DFT results

- Ca2 Cl3 O2 [C2/m], ε_[100] = -3%, uniaxial: r²SCAN (remark: without LO-TO splitting) highest zone-center phonon 1158 cm⁻¹
- Hf4InPtN2 [P-6m2]: PBEsol elastic constant C33 309.7 GPa, elastic constant C44 98.67 GPa, Poisson's ratio (Hill average) 0.288, longitudinal speed of sound in a polycrystal 4.621 km/s, transverse speed of sound in a polycrystal 2.521 km/s, elastic Debye temperature 334.4 K